Simulation summary

Q: What does r2SCAN+rVV10 give for triclinic Sn2Se3S (P-1)?
A: The elastic constant C11 is 26.7 GPa, the elastic constant C12 is 14.6 GPa, the elastic constant C13 is 18.1 GPa, the elastic constant C22 is 115 GPa, the elastic constant C23 is 24.9 GPa and the elastic constant C33 is 100 GPa.

Q: What does r²SCAN give for hexagonal Bi2V3S6 (P63/mcm)?
A: The elastic constant C11 is 112 GPa, the elastic constant C12 is 24.7 GPa, the elastic constant C13 is 16.8 GPa, the elastic constant C33 is 172 GPa and the elastic constant C44 is 9.4 GPa.

Q: What does r2SCAN+rVV10 give for trigonal C7H8MnO7 (P3221)?
A: The elastic constant C11 is 59.1 GPa, the elastic constant C12 is 31.0 GPa, the elastic constant C13 is 18.1 GPa, the elastic constant C33 is 41.7 GPa, the elastic constant C44 is 6.5 GPa and the elastic constant C14 is 0.3 GPa.

Task: estimate the r2SCAN+rVV10 result for monoclinic In3Ga2Bi2 (C2/m).
Answer: elastic constant C44 5.2 GPa, elastic constant C55 6.9 GPa, elastic constant C66 6.1 GPa, elastic constant C15 4.8 GPa, elastic constant C25 5.5 GPa and elastic constant C35 5.6 GPa

Task: estimate the r²SCAN result for MnCo2Ni5 (Fmm2).
Answer: elastic constant C11 370 GPa, elastic constant C12 98.8 GPa, elastic constant C13 140 GPa, elastic constant C22 367 GPa, elastic constant C23 120 GPa and elastic constant C33 343 GPa

Task: estimate the r2SCAN+U result for monoclinic LaNiF5 (C2/c).
Answer: elastic constant C11 189 GPa, elastic constant C12 36.8 GPa, elastic constant C13 69.0 GPa, elastic constant C22 126 GPa, elastic constant C23 62.3 GPa and elastic constant C33 114 GPa

Q: What does r2SCAN+rVV10 give for C8H18N2S (P-1)?
A: The elastic constant C45 is -0.4 GPa, the elastic constant C46 is 0.0 GPa and the elastic constant C56 is 0.3 GPa.

Q: What does r²SCAN give for W3Mo8 (C2/m)?
A: The elastic constant C46 is -0.2 GPa.